Simulation summary

AuAg (P21/m), on the lattice of AuIn by BLYP (remark: doubtful) -> average Fermi velocity 10.53 10⁵ m/s